Calculated properties

Q: What does rev-vdW-DF2 give for triclinic AsF4 (P1) (remark: doubtful)?
A: The directionally averaged hole effective mass (harmonic mean) is 4.327 mₑ.